Calculated properties

At the r2SCAN+rVV10 level, GdSeBr [Pmmn] shows a hole density-of-states effective mass of 2.0 m_0, an effective density of states at the valence band edge at 300 K of 7.1e+19 cm^-3 and a separation of the two highest valence bands in the VBM spin channel of 0.00 eV. According to r2SCAN+rVV10, CuSe2Br [P21/c] has a hole density-of-states effective mass of 3.1 m_0, an effective density of states at the valence band edge at 300 K of 1.4e+20 cm^-3 and an energy offset between the first and second valence bands of 0.00 eV. According to r2SCAN+rVV10, Bi2RhS4Cl [C2/m] has a hole density-of-states effective mass of 0.89 m_0, an effective density of states at the valence band edge at 300 K of 2.1e+19 cm^-3 and an energy offset between the first and second valence bands of 0.65 eV. At the r2SCAN+rVV10 level, CuC2NH2Br [P-1] shows a hole density-of-states effective mass of 6.8 m_0, an effective density of states at the valence band edge at 300 K of 4.5e+20 cm^-3 and an energy offset between the first and second valence bands of 0.00 eV. According to r2SCAN+rVV10, MnN2O2 [P21/m] has a hole density-of-states effective mass of 7.1 m_0, an effective density of states at the valence band edge at 300 K of 4.8e+20 cm^-3 and a separation of the two highest valence bands in the VBM spin channel of 0.15 eV. At the r2SCAN+U+rVV10 level, AuTiF6 [P-1] shows a hole density-of-states effective mass of 19 m_0, an effective density of states at the valence band edge at 300 K of 2e+21 cm^-3 and a separation of the two highest valence bands in the VBM spin channel of 0.23 eV. According to r2SCAN+U, SrFeO2I [C2/m] has a hole density-of-states effective mass of 3.5 m_0, an effective density of states at the valence band edge at 300 K of 1.6e+20 cm^-3 and a separation of the two highest valence bands in the VBM spin channel of 0.07 eV. At the r2SCAN+rVV10 level, Au(O2)Cl [C2/c] shows a hole density-of-states effective mass of 0.79 m_0, an effective density of states at the valence band edge at 300 K of 1.8e+19 cm^-3 and an energy offset between the first and second valence bands of 0.30 eV. At the r2SCAN+rVV10 level, PrO(NO3) [Aem2] shows a hole density-of-states effective mass of 8.4 m_0, an effective density of states at the valence band edge at 300 K of 6.1e+20 cm^-3 and an energy offset between the first and second valence bands of 0.11 eV. According to r2SCAN+U+rVV10, PuTiCl6 [C2/m] has a hole density-of-states effective mass of 16 m_0, an effective density of states at the valence band edge at 300 K of 1.6e+21 cm^-3, a separation of the two highest valence bands in the VBM spin channel of 0.18 eV and an E_VBM − E_VBM(opposite spin) of 2.23 eV. At the r2SCAN+rVV10 level, RbPuH2Cl8 [P-1] shows a hole density-of-states effective mass of 3.8 m_0, an effective density of states at the valence band edge at 300 K of 1.9e+20 cm^-3, a separation of the two highest valence bands in the VBM spin channel of 0.06 eV and an E_VBM − E_VBM(opposite spin) of 0.21 eV. At the r2SCAN+rVV10 level, SrSn2O3 [Pcca] shows a hole density-of-states effective mass of 2.9 m_0, an effective density of states at the valence band edge at 300 K of 1.3e+20 cm^-3 and an energy offset between the first and second valence bands of 0.00 eV. At the r2SCAN+rVV10 level, CaSnI4 [C2/m] shows a hole density-of-states effective mass of 0.77 m_0, an effective density of states at the valence band edge at 300 K of 1.7e+19 cm^-3 and an energy offset between the first and second valence bands of 1.07 eV. At the r2SCAN+rVV10 level, GaSbI [C2/m] shows a hole density-of-states effective mass of 0.36 m_0, an effective density of states at the valence band edge at 300 K of 5.5e+18 cm^-3 and an energy offset between the first and second valence bands of 1.25 eV. According to r2SCAN+rVV10, C12H6F2N2O4Zn [Fdd2] has a hole density-of-states effective mass of 8.4 m_0, an effective density of states at the valence band edge at 300 K of 6.1e+20 cm^-3 and an energy offset between the first and second valence bands of 0.00 eV. At the r2SCAN+rVV10 level, Cu2O(SeO3)2 [Pba2] shows a hole density-of-states effective mass of 8.9 m_0, an effective density of states at the valence band edge at 300 K of 6.7e+20 cm^-3 and an energy offset between the first and second valence bands of 0.00 eV.